First-principles data

Hacac adsorbed on Al/Ir-terminated IrAl(110), Hacac: acetylacetone (enol) / r²SCAN+rVV10//rev-vdW-DF2 (remark: the same calculation in rev-vdW-DF2 missed its lab check) / adsorption energy E_ads (negative = bound): -1.77 eV / formation energy w.r.t. CH4(g) + H2O(g) + H2(g): 4.25 eV
amorphous In-Ga-Zn-O (In:Ga:Zn = 1:1:4), O atom (neighbours Ga at 1.90 Å (which has 4 O), Zn at 1.94 Å (4 O), Zn at 1.98 Å (3 O), Zn at 2.05 Å (3 O); 3.17 Å from the defect) at an O vacancy (charge 0; the missing O was bonded to 4 Zn; nearest metals Zn at 1.5 Å, Zn at 1.8 Å, Zn at 1.9 Å, Zn at 3.2 Å and Zn at 3.3 Å) / DFT (r2SCAN) (remark: not checked against measurements; a learned potential made the glass; with the core hole its sign may differ) / initial-state ΔBE(O 1s) vs. the O mean in the defect-free film: 0.42 eV / ΔE_B(O 1s, initial state) with respect to the same site in the defect-free cell: -0.30 eV